## monoclinic Ta4W3(010) slab (space group Cm), slab thickness = 6.4 Å
DFT (PBEsol) results
vacuum work function: 4.21 eV